Computed values

When HfZrTiTe6 (space group P3m1) is calculated with LDA, the density of states within about 0.2 eV of the Fermi level is 0.387 states/eV per atom. When nickel(II) oxide (NiO) (space group R-3m) (+1% strain applied along the [11-20] axis) is calculated with PBEsol, the lattice constant a is 2.923 Å, the lattice constant c is 7.059 Å, the density is 7.076 g/cm³, the mean distance to the nearest neighbour is 2.057 Å, the shortest distance from Ni to its first shell of neighbours is 2.057 Å and the longest distance from Ni to its first shell of neighbours is 2.064 Å. Measurements on unstrained NiO (NaCl type, rhombohedrally distorted, R-3m) find a = 4.18 Å. Measurements on unstrained NiO (trigonal, R-3m) find a density of 6.79 g/cm³ (296 K, X-ray density). We ran PET-OMAD-S (machine-learned potential) on SrP2 (space group I4/mmm) and found that its volume is 24 Å³/atom. When Nb7V (space group P2/m) (+2.4% strain applied along the [010] axis) is calculated with PBEsol, the longest distance from Nb to its first shell of neighbours is 3.305 Å and the mean transverse strain is -1.078 %. When Ta4Co7Cu (space group C2/m) (-1% biaxial strain in the (100) plane) is calculated with MACE-MPA-0 (machine-learned potential), the energy relative to the unstrained cell is 2.946 meV/atom and the mean in-plane stress, positive in tension is -3.736 GPa. We ran HSE06 on ordered Ba0.5Sr0.5TiO3 (space group Amm2) ((001) biaxial strain, ε = +1.2%) and found that its theoretical band gap is 3.5 eV. In the lab, Ba0.5Sr0.5TiO3 (alloy, Pm-3m) shows an optical gap of 3.05 eV (film, spin-coated at 5500 rpm on Si(100), annealed 850 C, reflectance Tauc plot). We ran PBE on Bi4PO4Cl (space group C2/m) ((001) biaxial strain, ε = -2%) and found that its energy relative to the unstrained cell is 6.651 meV/atom and its mean in-plane stress, positive in tension is -2.622 GPa. We ran PET-OMAD-S (machine-learned potential) on C3Si (space group P-4m2) (+2% biaxial strain in the (001) plane) and found that its volume is 8 Å³/atom. When In3N2P (space group Cm) (+5.4% shear strain between [001] and [010]) is calculated with MS2, the energy relative to the unstrained cell is 5.399 meV/atom and the shear stress is 1.703 GPa. We ran revPBE on NbMoN2 (space group Cm) ((001) biaxial strain, ε = -2%) and found that its theoretical band gap is 0.0 eV. When SrTi2SnO6 (space group P4/mmm) is calculated with r2SCAN, the density is 5.499 g/cm³, the mean distance to the nearest neighbour is 2.119 Å, the lattice constant a is 3.916 Å, the lattice constant c is 7.839 Å and the mean distance from the Sn site to its 12 nearest neighbours is 2.781 Å. When TiV (space group Pm-3m) is calculated with LDA (remark: doubtful), the theoretical band gap is 0.0 eV. We ran AM05 on ZnSiCl6 (space group P3) (remark: doubtful: it includes the strain energy of another functional's geometry) and found that its energy relative to the R-3 order is 13.80 meV/atom. We ran PBEsol on ordered Sn0.5Si0.5C (space group P3m1) and found that its elastic constant C13 is 62.20 GPa, its elastic constant C33 is 416.6 GPa, its elastic constant C44 is 93.88 GPa, its Poisson's ratio (Hill average) is 0.220, its Vickers hardness (empirical estimate) is 17.55 GPa and its longitudinal speed of sound in a polycrystal is 7.727 km/s. When a 2D sheet of TiSSe (uniaxial strain εyy = -1.2%, y in-plane and ⊥ shortest lattice vector) is calculated with r2SCAN, the work function is 5.6 eV. When WMoIr3Al7 (space group P312) is calculated with MACE-MPA-0 (machine-learned potential), the bulk modulus is 173 GPa.